{"compound": "Mg2MoSe3", "space_group": "#2", "method": "r2SCAN+rVV10", "density [g cm⁻³]": 5.12, "E_hull (compound itself excluded from the hull) [meV/atom]": 36, "E_coh per atom [eV atom⁻¹]": 4.09}
{"compound": "Li5N", "space_group": "#136", "method": "r2SCAN", "density [g cm⁻³]": 0.83, "E_hull (compound itself excluded from the hull) [meV/atom]": 69, "E_coh per atom [eV atom⁻¹]": 2.34, "N(EF) [per eV per atom]": 0.16}
{"compound": "CFe3W", "space_group": "#123", "method": "r2SCAN", "density [g cm⁻³]": 10.48, "E_hull (compound itself excluded from the hull) [meV/atom]": 177, "E_coh per atom [eV atom⁻¹]": 5.81, "N(EF) [per eV per atom]": 0.31}
{"compound": "In2Te3", "space_group": "#160", "lab value": "In2Te3 (F-43m): cohesive energy 2.72 eV per atom (heats of formation); In2Te3 (sphalerite, F-43m): density 5.8 g/cm³ (high-temperature form)", "method": "r2SCAN+rVV10", "density [g cm⁻³]": 5.90, "E_coh per atom [eV atom⁻¹]": 2.95}
{"compound": "N5NbTi2VZr", "space_group": "#160", "method": "r2SCAN", "density [g cm⁻³]": 6.56, "E_hull (compound itself excluded from the hull) [meV/atom]": 118, "E_coh per atom [eV atom⁻¹]": 6.60, "N(EF) [per eV per atom]": 0.39}
{"compound": "BFMgO2", "space_group": "#36", "method": "r2SCAN", "density [g cm⁻³]": 2.67, "E_hull (compound itself excluded from the hull) [meV/atom]": 111, "E_coh per atom [eV atom⁻¹]": 5.85}
{"compound": "AuGa3O6", "space_group": "#127", "method": "r2SCAN", "density [g cm⁻³]": 7.25, "E_hull (compound itself excluded from the hull) [meV/atom]": 128, "E_coh per atom [eV atom⁻¹]": 4.37}
{"compound": "CTi2Zr", "space_group": "#10", "method": "r2SCAN", "density [g cm⁻³]": 5.25, "E_hull (compound itself excluded from the hull) [meV/atom]": 34, "E_coh per atom [eV atom⁻¹]": 6.20, "N(EF) [per eV per atom]": 0.72}
{"compound": "Rh2Sn6Ge", "space_group": "Pmmn", "method": "r2SCAN", "density [g cm⁻³]": 7.86, "E_hull (compound itself excluded from the hull) [meV/atom]": 50, "E_coh per atom [eV atom⁻¹]": 4.04, "N(EF) [per eV per atom]": 0.36}
{"compound": "GdO6Sc3", "space_group": "#7", "method": "r2SCAN", "density [g cm⁻³]": 5.30, "E_hull (compound itself excluded from the hull) [meV/atom]": 37, "E_coh per atom [eV atom⁻¹]": 7.11}
{"compound": "Fe6Ir3Ni", "space_group": "#160", "method": "r2SCAN", "density [g cm⁻³]": 12.50, "E_hull (compound itself excluded from the hull) [meV/atom]": 44, "E_coh per atom [eV atom⁻¹]": 5.53, "N(EF) [per eV per atom]": 0.83}
{"compound": "CoPt2Te4", "space_group": "C2/m", "method": "r2SCAN+rVV10", "density [g cm⁻³]": 10.21, "E_hull (compound itself excluded from the hull) [meV/atom]": 147, "E_coh per atom [eV atom⁻¹]": 4.11, "N(EF) [per eV per atom]": 0.47}
{"compound": "HfLa3LiO9Ti", "space_group": "#14", "method": "r2SCAN", "density [g cm⁻³]": 6.83, "E_hull (compound itself excluded from the hull) [meV/atom]": 5, "E_coh per atom [eV atom⁻¹]": 6.91}
{"compound": "Ca3Ti2VN6", "space_group": "P21/m", "method": "r2SCAN", "density [g cm⁻³]": 3.72, "E_hull (compound itself excluded from the hull) [meV/atom]": 48, "E_coh per atom [eV atom⁻¹]": 5.61, "N(EF) [per eV per atom]": 0.10}
{"compound": "GeO6Ru2", "space_group": "#13", "method": "r2SCAN", "density [g cm⁻³]": 6.74, "E_hull (compound itself excluded from the hull) [meV/atom]": 8, "E_coh per atom [eV atom⁻¹]": 5.12}
{"compound": "Ca2Y3Co5C5", "space_group": "P42", "method": "r2SCAN", "density [g cm⁻³]": 4.99, "E_hull (compound itself excluded from the hull) [meV/atom]": 96, "E_coh per atom [eV atom⁻¹]": 5.40, "N(EF) [per eV per atom]": 0.54}